Crystal  Symmetry  System  Method  Remark  Result
O3-NaRhO2  R-3m  biaxially strained by +1.5% in the (0001) plane  PBEsol  -  energy relative to the unstrained cell 4.325 meV/atom; mean in-plane stress, positive in tension 4.533 GPa
Ti2Ta2Si3Ge  Pmm2  biaxially strained by +3.6% in the (001) plane  MACE-MPA-0 (machine-learned potential)  -  energy relative to the unstrained cell 28.01 meV/atom; mean in-plane stress, positive in tension 7.778 GPa
wurtzite aluminum antimonide  P63mc  biaxially strained by +1.5% in the (0001) plane  PBEsol  -  energy relative to the unstrained cell 4.693 meV/atom; mean in-plane stress, positive in tension 1.706 GPa
Cu12Sn3Sb  Pmm2  +1.5% biaxial strain in the (001) plane  PBE  doubtful  energy relative to the unstrained cell 2.992 meV/atom
HfZrNbN3  Imm2  [100] axis strained uniaxially by -1%  PET-MAD-S 1.6 (machine-learned potential)  -  energy relative to the unstrained cell 0.919 meV/atom; uniaxial stress, positive in tension -2.498 GPa
zirconium ditelluride (ZrTe2)  -  sheet, uniaxial ε = -0.5% along the shortest lattice translation  PET-OMAD-S (machine-learned potential)  -  energy relative to the unstrained cell 0.126 meV/atom; uniaxial stress, positive in tension -0.214 N/m
In2Al5As5Sb2  R3m  biaxially strained by -2% in the (0001) plane  PET-OMat-S (machine-learned potential)  -  energy relative to the unstrained cell 8.162 meV/atom; mean in-plane stress, positive in tension -2.496 GPa
Nb2AsP  Imm2  biaxially strained by +0.8% in the (001) plane  MACE-MPA-0 (machine-learned potential)  -  energy relative to the unstrained cell 2.273 meV/atom; mean in-plane stress, positive in tension 2.713 GPa
Fe3RhN  Pm-3m  biaxially strained by +0.8% in the (111) plane  PBE  doubtful  energy relative to the unstrained cell 1.172 meV/atom; mean in-plane stress, positive in tension 1.935 GPa
Zn2SSe  Cm  (100)-plane biaxial strain: +1%, cell clamped out of plane  MACE-MPA-0 (machine-learned potential)  -  energy relative to the unstrained cell 2.047 meV/atom; mean in-plane stress, positive in tension 1.457 GPa
titanium orthosilicate (TiSiO4)  F-43m  under +1.2% shear between [110] and [001]  rigid-ion Morse (force field)  -  energy relative to the unstrained cell 0.475 meV/atom; shear stress 0.630 GPa
Ruddlesden-Popper Sr2HfO4  I4/mmm  -0.8% biaxial strain in the (100) plane  MACE-MPA-0 (machine-learned potential)  -  energy relative to the unstrained cell 1.782 meV/atom; mean in-plane stress, positive in tension -2.335 GPa
TaWN2  Pmm2  (001)-plane biaxial strain: +1.5%, cell clamped out of plane  MACE-MPA-0 (machine-learned potential)  -  energy relative to the unstrained cell 13.45 meV/atom; mean in-plane stress, positive in tension 13.03 GPa
CrFeO3  R-3  +1.2% uniaxial strain along [0001]  rigid-ion Morse (force field)  -  energy relative to the unstrained cell 1.108 meV/atom; uniaxial stress, positive in tension 3.094 GPa
Y2C2IBr  -  sheet, -1.5% uniaxial strain in its plane, at right angles to a shortest lattice vector  SevenNet-l3i5 (machine-learned potential)  -  energy relative to the unstrained cell 0.651 meV/atom; uniaxial stress, positive in tension -0.604 N/m
ScIn2GaO6  R3  +3% biaxial strain in the (10-10) plane  PBEsol  doubtful  energy relative to the unstrained cell 15.87 meV/atom
CuAu-I GaAlAs2  -  biaxially strained by +2% in the (001) plane  SCAN  -  energy relative to the unstrained cell 6.692 meV/atom; mean in-plane stress, positive in tension 2.271 GPa
Sr3ZrSn2O9  Cmmm  (010)-plane biaxial strain: +2%, cell clamped out of plane  PET-OMAD-S (machine-learned potential)  -  energy relative to the unstrained cell 11.77 meV/atom; mean in-plane stress, positive in tension 6.578 GPa
Al2SeS  P-6m2  biaxially strained by -1.2% in the (0001) plane  PBE+D3(BJ)  -  energy relative to the unstrained cell 2.676 meV/atom; mean in-plane stress, positive in tension -1.556 GPa
Nb5N6  P63/mcm  biaxially strained by -1.5% in the (11-20) plane  PET-OMat-S (machine-learned potential)  -  energy relative to the unstrained cell 8.370 meV/atom; mean in-plane stress, positive in tension -7.990 GPa
Be2MgZn2O5  Cm  biaxially strained by -3% in the (001) plane  CHGNet 0.3.0 (machine-learned potential)  -  energy relative to the unstrained cell 8.326 meV/atom; mean in-plane stress, positive in tension -4.688 GPa
KAlRu2O6  Imm2  biaxially strained by +1% in the (001) plane  r²SCAN  -  energy relative to the unstrained cell 1.779 meV/atom; mean in-plane stress, positive in tension 2.863 GPa
Mg3CdN2I2  Cmm2  under uniaxial strain of +2.4% in the [010] direction, other dimensions fixed  PBE+D3  -  energy relative to the unstrained cell 4.784 meV/atom; uniaxial stress, positive in tension 2.740 GPa
β-TaNO  P21/c  biaxially strained by -1.5% in the (001) plane  PET-MAD-S 1.6 (machine-learned potential)  -  energy relative to the unstrained cell 8.952 meV/atom; mean in-plane stress, positive in tension -9.047 GPa
orthorhombic potassium niobate  -  under +3% shear between [001] and [010]  PET-MAD-S 1.6 (machine-learned potential)  -  energy relative to the unstrained cell 0.970 meV/atom; shear stress 0.719 GPa
Al4P2AsSb  P-42m  -2.4% uniaxial strain along [110]  GFN1-xTB (tight binding)  -  energy relative to the unstrained cell 3.571 meV/atom; uniaxial stress, positive in tension -2.258 GPa
SiGe  Pmma  biaxially strained by +1.2% in the (100) plane  PBEsol  -  energy relative to the unstrained cell 3.480 meV/atom; mean in-plane stress, positive in tension 2.147 GPa
Pb3SnSeTe3  P4/mmm  +0.5% uniaxial strain along [110]  LDA  -  energy relative to the unstrained cell 0.329 meV/atom; uniaxial stress, positive in tension 0.686 GPa
ZrNb4C2N3  R3m  biaxially strained by -1.6% in the (0001) plane  PET-MAD-S 1.6 (machine-learned potential)  -  energy relative to the unstrained cell 6.187 meV/atom; mean in-plane stress, positive in tension -5.033 GPa
LaYNb2O8  C2  (010)-plane biaxial strain: +4.5%, cell clamped out of plane  MACE-MPA-0 (machine-learned potential)  -  energy relative to the unstrained cell 47.12 meV/atom; mean in-plane stress, positive in tension 10.50 GPa
Zn5Se2Te3  R3m  biaxially strained by -1.2% in the (0001) plane  MACE-MPA-0 (machine-learned potential)  -  energy relative to the unstrained cell 2.477 meV/atom; mean in-plane stress, positive in tension -1.224 GPa
GeBiSbSe4  R3m  biaxially strained by +0.75% in the (0001) plane  PET-OMat-S (machine-learned potential)  doubtful: it relaxed to a cell whose proportions differ from the given one's by over 8%  energy relative to the unstrained cell 0.371 meV/atom; mean in-plane stress, positive in tension 0.330 GPa